crystal; theory; remark; result
amorphous Ge0.37S0.25As0.22Se0.16; r2SCAN with HSE06's shift; a learned potential made the glass; refractive index at 1550 nm 3.079
amorphous Al57Ti29Hf14 oxide; r2SCAN with HSE06's shift; a learned potential made the glass; "calculated Tauc optical gap 4.28 eV; refractive index at 633 nm 1.998"